Computed values

RPBE on r2SCAN geometries predicts that the In primary knock-on atom (PKA) in indium(III) phosphide in #216 (PKA bonded to 4 P, 144-atom supercell, T = 0 K, recoil about 3° off [111] and 3° from the direction to a bonded neighbor, impact parameter 0.1 Å with the P atom 2.5 Å ahead, single trajectory at a PKA energy of 11.9 eV) (remark: not checked against measurements) has a total formation energy of the relaxed residual defects of 6.99 eV.

r2SCAN molecular dynamics gives the Ga primary knock-on atom (PKA) in gallium antimonide in #216 (T = 0 K, 144 atoms, CN = 4 (Sb), initial velocity along [-1 0.15 0.55], 46° off the PKA→bonded neighbor vector, impact parameter b = 1.2 Å to Sb 4.9 Å ahead) (remark: not checked against measurements) an excess energy of the relaxed damaged cell over the undamaged cell following a recoil of 27.1 eV of 6.65 eV and an excess energy of the relaxed damaged cell over the undamaged cell following a recoil of 29.7 eV of 6.21 eV.